At the r²SCAN+rVV10 level, Ba5Ga6O14 (Cmc21, No. 36) (remark: without LO-TO splitting) shows an ω_max(Γ) of 749 cm-1.
At the r2SCAN level, HfZr5C4 (C2/m) shows a net magnetization of 0.00 μB per atom.
At the r2SCAN level, Ta3Nb2Ru (Imma) shows a density of 13.42 g/cm3, a decomposition energy (negative if stable) of 14 meV/atom, an atomisation energy per atom of 7.38 eV atom⁻¹ and an electronic density of states at the Fermi level N(E_F) of 0.77 per eV per atom.
According to r²SCAN+rVV10, La5SbTe4 (I4/mmm) has a shear modulus of elasticity of 28 GPa and an E-modulus of 72 GPa.
At the r2SCAN level, the (110) surface of Sr3Ta2O8 (C2/c) shows an ionization potential (IP) of 4.70 eV.
At the HSE06, on the structure from r²SCAN+U level, Fe2WO6 (Pbcn, No. 60) shows an optical dielectric constant of 6.13.
At the DD-RSH-CAM with spin-orbit coupling level, Sr3Sc4O9 (R3, No. 146) shows a calculated band-gap energy of 6.29 eV.
At the the Boltzmann equation for a metal (r²SCAN, scaled by Ziman's formula, with PBEsol's spin-orbit correction) level, SrAu3Ga4 (P4/mmm, No. 123) shows a r2SCAN Ziman electron-phonon resistivity at 77 K, SOC-corrected where applicable of 4.47 μΩ cm.
At the r²SCAN+U level, SrCaNi(PO4)2 (01-1) (P-1, No. 2) shows an ionization potential (IP) of 6.67 eV.
According to r2SCAN, Sc4AsSe2 (Cmcm, No. 63) has a net magnetization of 0.00 μB per atom.
At the r²SCAN, harmonic level, chalcopyrite AgAlS2 (I-42d) shows a r2SCAN frequency of the lowest optical mode at Γ (negative values denote imaginary frequencies) of 37 cm-1, a highest zone-centre mode frequency from r²SCAN, neglecting LO–TO splitting of 441 cm-1, a minimum r2SCAN phonon frequency at cell-doubling zone-boundary points (negative if imaginary) of 35 cm-1, a r2SCAN most negative phonon frequency (0 if no imaginary modes) of 0 cm-1, a maximum phonon wavenumber at the r2SCAN level of 492 cm-1 and a first moment of the normalized r2SCAN phonon density of states of 230 cm-1.
According to G0W0@r²SCAN, Ca2Rh3Au (R-3m, No. 166) (start: r²SCAN) has a hot-electron lifetime at 2 eV (G0W0) of 6.6 fs, an electron IMFP at 2 eV (G0W0) of 3.0 nm, an inelastic lifetime τ of 2 eV holes in the G0W0 approximation of 2.5 fs, a G0W0 hole inelastic mean free path at 2 eV of 0.74 nm and an electron IMFP at 5 eV (G0W0) of 1.0 nm.
At the r²SCAN+rVV10 level, β-GeTe (remark: with spin-orbit coupling) shows a decomposition energy (negative if stable) of 52 meV/atom.
At the r²SCAN+rVV10 level, hexagonal BiPO4 (P3121, No. 152) shows a net magnetization of 0.00 μB per atom.
According to r2SCAN, AgZnInSe3 (201) (C2221, No. 20) has a γ_surf of 0.39 J/m2.
At the r2SCAN level, CsPt2Se3 (R-3m, No. 166) shows a net magnetization of 0.00 μB per atom.
At the r2SCAN level, Cu4TiSe4 (P-43m, No. 215) shows a mean atomic volume of 19.7 Å^3/atom.
At the r2SCAN level, ScTi2N2 (Immm, No. 71) shows a room-temperature resistivity of 26.5 μΩ cm.
According to HSE06, ordered ZnTe0.25Se0.75 (I-42m, No. 121) has a calculated band-gap energy of 2.17 eV.
According to r²SCAN+U with independent particles and r²SCAN+U's gap, Ga4V2O9 (P-3c1, No. 165) has an ion-clamped dielectric constant within the independent-particle approximation (IPA) of 4.52, a linear absorption coefficient at a wavelength of 589 nm of 0.14 per μm and a theoretical maximum solar cell efficiency for a film 30 nm thick of 0.57 %.
As measured, Cu2SiS3 (Cc) has a thermal conductivity of 1.2 W/(m K) (low-temperature allotrope, polycrystal, 298 K). At the r²SCAN+rVV10 level, monoclinic Cu2SiS3 shows a lattice thermal conductivity along the a axis at 300 K from the Boltzmann transport equation with r2SCAN of 5.35 W/(m K), a κ_ph(300 K) parallel to b from the Peierls–Boltzmann equation at the r²SCAN level of 4.62 W/(m K), a κ_ph ∥ c (300 K, BTE, r2SCAN) of 5.12 W/(m K), a Λ_50 at 300 K (phonon BTE, r2SCAN) of 137.1 nm, a κ_L (avg., isotopically pure, 300 K, r2SCAN-BTE) of 4.99 W/(m K) and a 4ph scattering rate Γ_4ph normalised by the total rate for heat-carrying modes at 300 K (BTE with r2SCAN force constants) of 14.1 %.
At the BSE on r²SCAN level, baddeleyite-type NbON shows a X-ray linear dichroism (XLD) at the nitrogen K edge of 1.46 Mb and a BSE depth of the lowest-energy N K-edge XAS peak below the CBM of -3.1 eV.
According to r2SCAN, Sc3CuO (Cmcm, No. 63) has an incompressibility of 107 GPa.
According to r2SCAN, TaMo3 (Pm-3n, No. 223) has a mean atomic volume of 16.5 Å^3/atom.